Simulation summary

r2SCAN+rVV10 gives Sr2NiPt (space group R3m) a monolayer thickness between outermost atomic centers of 3.85 Å, a monolayer strain on release from the crystal of 1.2 %, a bulk layer spacing d of 7.87 Å and a shortest interlayer contact of 4.59 Å.

r2SCAN+rVV10 gives GeP2Se6 (space group R3) a monolayer thickness between outermost atomic centers of 3.35 Å, a monolayer strain on release from the crystal of 0.2 %, a bulk layer spacing d of 6.61 Å and a shortest interlayer contact of 3.80 Å.

r2SCAN+rVV10 gives KSn(C2O4)F (space group P21/c) a monolayer thickness between outermost atomic centers of 5.47 Å, a monolayer strain on release from the crystal of 0.0 %, a bulk layer spacing d of 7.12 Å and a shortest interlayer contact of 3.05 Å.

r2SCAN+rVV10 predicts that AuGaI2Br2 (space group P1) has a monolayer thickness between outermost atomic centers of 3.56 Å, a bulk layer spacing d of 5.41 Å and a shortest interlayer contact of 3.44 Å.

r2SCAN+rVV10 gives ZnInSbF6 (space group P3) a monolayer thickness between outermost atomic centers of 3.59 Å, a monolayer strain on release from the crystal of -1.1 %, a bulk layer spacing d of 5.09 Å and a shortest interlayer contact of 2.91 Å.

r2SCAN+rVV10 predicts that PdF2 (space group P2_1/c) has a monolayer thickness between outermost atomic centers of 2.14 Å, a bulk layer spacing d of 3.80 Å and a shortest interlayer contact of 2.82 Å.

r2SCAN+rVV10 gives C4H2N5NaO (space group P21/c) a monolayer thickness between outermost atomic centers of 9.45 Å, a bulk layer spacing d of 10.16 Å and a shortest interlayer contact of 1.82 Å.

r2SCAN+rVV10 gives Nb2CTeS (space group P3m1) a monolayer thickness between outermost atomic centers of 5.98 Å, a monolayer strain on release from the crystal of 0.0 %, a bulk layer spacing d of 9.18 Å and a shortest interlayer contact of 3.73 Å.

r2SCAN+rVV10 gives MnNbSe4 (space group C2/m) a monolayer thickness between outermost atomic centers of 3.10 Å, a bulk layer spacing d of 6.01 Å and a shortest interlayer contact of 3.57 Å.

r2SCAN+rVV10 predicts that Y2GeCl8 (space group C2/m) has a monolayer thickness between outermost atomic centers of 3.93 Å, a bulk layer spacing d of 5.97 Å and a shortest interlayer contact of 3.58 Å.

r2SCAN+rVV10 predicts that C5H12BaCl2O11P2 (space group C2/m) has a monolayer thickness between outermost atomic centers of 12.12 Å, a monolayer strain on release from the crystal of 0.0 %, a bulk layer spacing d of 12.54 Å and a shortest interlayer contact of 2.53 Å.

r2SCAN+rVV10 predicts that C24H16Cu4N30 (space group P-1) has a monolayer thickness between outermost atomic centers of 9.77 Å, a bulk layer spacing d of 8.69 Å and a shortest interlayer contact of 2.39 Å.

r2SCAN+rVV10 predicts that VTeS (space group P3m1) has a monolayer thickness between outermost atomic centers of 3.17 Å, a bulk layer spacing d of 6.37 Å and a shortest interlayer contact of 3.76 Å.

r2SCAN+rVV10 predicts that PuSbOSe2 (space group P4/nmm) has a monolayer thickness between outermost atomic centers of 10.88 Å, a monolayer strain on release from the crystal of -0.3 %, a bulk layer spacing d of 13.88 Å and a shortest interlayer contact of 3.33 Å.

r2SCAN+rVV10 gives Ba(SH)2 (space group P-3m1) a monolayer thickness between outermost atomic centers of 5.46 Å, a monolayer strain on release from the crystal of 0.3 %, a bulk layer spacing d of 5.80 Å and a shortest interlayer contact of 2.87 Å.

r2SCAN+rVV10 predicts that Pb4Bi2Te2Se5 (space group R-3m) has a monolayer thickness between outermost atomic centers of 21.44 Å, a monolayer strain on release from the crystal of -0.2 %, a bulk layer spacing d of 24.50 Å and a shortest interlayer contact of 3.98 Å.